First-principles data

[ωB97M-V/SMD//B3LYP-D4 with no outer waters] [Bi(NH₃)(H₂O)₇]3+ (solvent: water), triangular dodecahedron, spin multiplicity 1: highest occupied MO energy = -10.821 eV, ε_LUMO (orbital may be diffuse) = 0.370 eV, solvation energy from a continuum solvent model = -1805.2 kJ mol⁻¹, dipole moment in the center-of-mass frame = 2.85 D
[ωB97M-V/SMD//B3LYP-D4 with no outer waters] aqueous [Ga(C3H5NO2S)(H2O)3]⁺, octahedral, singlet, ligand bound by 1 amine N, 1 carboxyl O and 1 thiol S; ligand, in any protonation state: L-cysteinate: highest occupied MO energy = -8.669 eV, ε_LUMO (orbital may be diffuse) = 0.353 eV, solvation energy from a continuum solvent model = -434.9 kJ mol⁻¹, dipole moment in the center-of-mass frame = 19.83 D